Calculated properties

We ran HSEsol on La₄RhZn₃ in #25 and found that its theoretical Eg is 0.00 eV. We ran PBEsol on YCu3P2 in P-3m1 and found that its theoretical Eg is 0.00 eV. We ran PBEsol+DMFT on CrPt6Ga in P4/mmm and found that its theoretical Eg is 0.00 eV. We ran LDA on Au₆BiNi in #123 (fixed Pd₆NiBi cell) and found that its theoretical Eg is 0.00 eV.